Computed values

According to r²SCAN, β-brass (CuZn) (Pm3̄m) has a density of 8.599 g/cm³, a mean distance to the nearest neighbour of 2.529 Å, a lattice constant a of 2.920 Å and a mean distance from the Cu site to its 8 nearest neighbours of 2.529 Å. As measured, it has a density of 8.32 g/cm³ (zhanghengite, calculated from X-ray cell) and a = 2.951 Å (CsCl type (B2)).
At the PBEsol level, ordered Mg₂Sn₀.₂₅Si₀.₇₅ (Pm3̄m) shows a density of 2.484 g/cm³, a mean distance to the nearest neighbour of 2.771 Å, a lattice constant a of 6.429 Å, a mean distance from Si to its 8 nearest neighbours of 2.764 Å and a mean distance from Sn to its 8 nearest neighbours of 2.844 Å.
According to PBEsol, B1 MgS (+2% (001) biaxial strain) has a density of 2.619 g/cm³, a mean distance to the nearest neighbour of 2.562 Å, a shortest distance from Mg to its first shell of neighbours of 2.562 Å, a longest distance from Mg to its first shell of neighbours of 2.641 Å and a strain normal to the (001) plane of -1.036 %. Experimentally, unstrained MgS (cubic, Fm-3m) has a density of 2.68 g/cm³ (theoretical density).
According to PBEsol, zinc-blende CdTe (F4̄3m) (+1.2% (001) biaxial strain) has a density of 5.758 g/cm³, a mean distance to the nearest neighbour of 2.823 Å, a shortest distance from Te to its first shell of neighbours of 2.823 Å, a longest distance from Te to its first shell of neighbours of 2.823 Å and a strain normal to the (001) plane of -1.634 %. In the lab, unstrained CdTe (F-43m) shows a density of 5.86 g/cm³ (300 K).
According to PBEsol, TiMoZrC (P6₃mc) has a density of 6.892 g/cm³, a mean distance to the nearest neighbour of 2.324 Å, a lattice constant a of 3.017 Å, a lattice constant c of 15.11 Å and a mean distance from the Zr site to its 12 nearest neighbours of 3.078 Å.
According to PBEsol, GaBP₂ (P4̄m2) has a density of 3.824 g/cm³, a mean distance to the nearest neighbour of 2.130 Å, a lattice constant a of 3.479 Å, a lattice constant c of 10.22 Å and a mean distance from the B site to its 4 nearest neighbours of 2.045 Å.
According to PBEsol, Nb3CN (R3m) has a density of 8.115 g/cm³, a mean distance to the nearest neighbour of 2.169 Å, a lattice constant a of 3.097 Å, a lattice constant c of 22.52 Å and a mean distance from the Nb site to its first shell of neighbours of 2.187 Å.
At the PBEsol level, ordered Zr₀.₂₅Ti₀.₇₅C (Pm3̄m) shows a density of 5.491 g/cm³, a mean distance to the nearest neighbour of 2.203 Å, a lattice constant a of 4.406 Å, a mean distance from Zr to its 6 nearest neighbours of 2.203 Å and a mean distance from Ti to its 6 nearest neighbours of 2.203 Å.
According to PBEsol, TaNbGe (P3m1) has a density of 10.80 g/cm³, a mean distance to the nearest neighbour of 2.621 Å, a lattice constant a of 3.305 Å, a lattice constant c of 5.629 Å and a mean distance from the Ge site to its 6 nearest neighbours of 2.623 Å.
According to r²SCAN, TaSi₃C₄ (P3m1) has a density of 5.756 g/cm³, a mean distance to the nearest neighbour of 1.919 Å, a lattice constant a of 3.137 Å, a lattice constant c of 10.61 Å and a mean distance from the Ta site to its 4 nearest neighbours of 2.069 Å.
According to r²SCAN, CaP₆ (Pm3̄m) has a density of 1.956 g/cm³, a mean distance to the nearest neighbour of 2.317 Å, a lattice constant a of 5.767 Å and a mean distance from the P site to its 5 nearest neighbours of 2.530 Å.
At the r²SCAN level, Cu₂ScGaO₄ (R3̄m) (2/2 superlattice) shows a density of 5.331 g/cm³, a mean distance to the nearest neighbour of 1.895 Å, a lattice constant a of 3.099 Å, a lattice constant c of 68.70 Å, a mean distance from Ga to its 6 nearest neighbours of 2.034 Å and a mean distance from Sc to its 6 nearest neighbours of 2.087 Å.